{"compound": "amorphous phase of In-Ga-Zn-O with 1:1:4 cation stoichiometry", "system": "Zn atom (neighbours O at 1.88, 1.95, 1.99 and 2.00 Å; nearest metal Zn at 2.70 Å; 3.9 Å from the defect) at interstitial H (charge +1; as a hydroxyl; nearest metals Zn at 2.5 Å, In at 2.6 Å, Ga at 2.7 Å, In at 2.8 Å and Zn at 2.9 Å)", "method": "r2SCAN", "remark": "not checked against measurements; a learned potential made the glass; without the cell's charged background, about 0.2 eV higher per unit of positive charge; with the core hole its sign may differ", "Zn 1s binding energy shift in the initial-state approximation, relative to the Zn mean in the pristine film [eV]": -0.41, "initial-state ΔBE(Zn 1s) vs. the same atom without the defect [eV]": -0.52}
{"compound": "a-InGaZnO4 (cooling rate 3 K/ps)", "system": "Zn atom (bonded to 4 O; 2.85 Å from the defect) at interstitial H (charge +1; as a hydroxyl; nearest metals Zn at 2.5 Å, Zn at 2.6 Å, In at 2.7 Å, Zn at 2.9 Å and Zn at 3.0 Å)", "method": "r2SCAN", "remark": "not checked against measurements; a learned potential made the glass; without the cell's charged background, about 0.2 eV higher per unit of positive charge; with the core hole its sign may differ", "Zn 1s binding energy shift in the initial-state approximation, relative to the Zn mean in the pristine film [eV]": 0.21, "initial-state ΔBE(Zn 1s) vs. the same atom without the defect [eV]": 0.07}
{"compound": "amorphous phase of In-Ga-Zn-O with 4:1:1 cation stoichiometry", "system": "Zn atom (bonded to 4 O; 2.18 Å from the defect) at interstitial H (charge +1; as a hydroxyl; nearest metals Zn at 2.2 Å, Zn at 2.3 Å, In at 2.7 Å, In at 2.7 Å and In at 2.8 Å)", "method": "r2SCAN", "remark": "not checked against measurements; a learned potential made the glass; includes a lasting rearrangement of the glass; without the cell's charged background, about 0.2 eV higher per unit of positive charge; with the core hole its sign may differ", "Zn 1s binding energy shift in the initial-state approximation, relative to the Zn mean in the pristine film [eV]": -0.13, "initial-state ΔBE(Zn 1s) vs. the same atom without the defect [eV]": 0.04}
{"compound": "amorphous In-Zn-O with In:Zn = 1:3", "system": "Zn atom (bonded to 4 O; 3.43 Å from the defect) at an O vacancy holding one H (charge -1; as H on metal; the missing O was bonded to 4 Zn; nearest metals Zn at 1.3 Å, Zn at 1.7 Å, Zn at 1.7 Å, Zn at 2.8 Å and In at 3.3 Å)", "method": "r2SCAN", "remark": "not checked against measurements; a learned potential made the glass; it may ionize in a larger cell; metals trap two of the electrons, and in HSE06 such forms are almost never as stable as charge +1; includes a lasting rearrangement of the glass; without the cell's charged background, about 0.2 eV higher per unit of positive charge; with the core hole its sign may differ", "Zn 1s binding energy shift in the initial-state approximation, relative to the Zn mean in the pristine film [eV]": 0.27, "initial-state ΔBE(Zn 1s) vs. the same atom without the defect [eV]": 0.04}
{"compound": "amorphous phase of In-Ga-Zn-O with 1:3:6 cation stoichiometry", "system": "Zn atom (bonded to 4 O; 3.94 Å from the defect) at an O vacancy holding one H (charge +1; as H on metal; the missing O was bonded to 1 In, 2 Ga and 1 Zn; nearest metals Ga at 1.8 Å, Zn at 1.9 Å, In at 2.6 Å, Ga at 2.9 Å and Ga at 3.3 Å)", "method": "r2SCAN", "remark": "not checked against measurements; a learned potential made the glass; includes a lasting rearrangement of the glass; without the cell's charged background, about 0.2 eV higher per unit of positive charge; with the core hole its sign may differ", "Zn 1s binding energy shift in the initial-state approximation, relative to the Zn mean in the pristine film [eV]": 0.20, "initial-state ΔBE(Zn 1s) vs. the same atom without the defect [eV]": -0.03}
{"compound": "amorphous In-Ga-Zn oxide (In:Ga:Zn = 1:3:2)", "system": "Zn atom (bonded to 4 O; 2.61 Å from the defect) at interstitial H (charge +1; as a hydroxyl; nearest metals Ga at 2.5 Å, Zn at 2.6 Å, Zn at 2.6 Å, Zn at 2.7 Å and Zn at 2.7 Å)", "method": "r2SCAN", "remark": "not checked against measurements; a learned potential made the glass; without the cell's charged background, about 0.2 eV higher per unit of positive charge; with the core hole its sign may differ", "Zn 1s binding energy shift in the initial-state approximation, relative to the Zn mean in the pristine film [eV]": 0.16, "initial-state ΔBE(Zn 1s) vs. the same atom without the defect [eV]": 0.07}
{"compound": "amorphous Ga-Zn oxide (Ga:Zn = 1:1)", "system": "Zn atom (bonded to 4 O; 2.44 Å from the defect) at interstitial H (charge +1; as a hydroxyl; nearest metals Zn at 2.3 Å, Zn at 2.4 Å, Zn at 2.5 Å, Zn at 2.8 Å and Zn at 3.2 Å)", "method": "r2SCAN", "remark": "not checked against measurements; a learned potential made the glass; without the cell's charged background, about 0.2 eV higher per unit of positive charge; with the core hole its sign may differ", "Zn 1s binding energy shift in the initial-state approximation, relative to the Zn mean in the pristine film [eV]": 0.47, "initial-state ΔBE(Zn 1s) vs. the same atom without the defect [eV]": 0.60}
{"compound": "amorphous phase of In-Ga-Zn-O with 3:1:2 cation stoichiometry", "system": "Zn atom (bonded to 4 O; 3.58 Å from the defect) at interstitial H (charge +1; as a hydroxyl; nearest metals Zn at 2.3 Å, Zn at 2.4 Å, In at 2.6 Å, In at 2.6 Å and In at 2.8 Å)", "method": "r2SCAN", "remark": "not checked against measurements; a learned potential made the glass; without the cell's charged background, about 0.2 eV higher per unit of positive charge; with the core hole its sign may differ", "Zn 1s binding energy shift in the initial-state approximation, relative to the Zn mean in the pristine film [eV]": 0.09, "initial-state ΔBE(Zn 1s) vs. the same atom without the defect [eV]": -0.17}
{"compound": "amorphous phase of In-Ga-Zn-O with 1:1:2 cation stoichiometry", "system": "Zn atom (bonded to 4 O; 3.15 Å from the defect) at an O vacancy holding one H (charge +1; as H on metal; the missing O was bonded to 1 In, 1 Ga and 2 Zn; nearest metals Zn at 1.6 Å, In at 2.0 Å, Ga at 2.5 Å, Zn at 3.1 Å and Zn at 3.3 Å)", "method": "r2SCAN", "remark": "not checked against measurements; a learned potential made the glass; includes a lasting rearrangement of the glass; without the cell's charged background, about 0.2 eV higher per unit of positive charge; with the core hole its sign may differ", "Zn 1s binding energy shift in the initial-state approximation, relative to the Zn mean in the pristine film [eV]": 0.45, "initial-state ΔBE(Zn 1s) vs. the same atom without the defect [eV]": 0.27}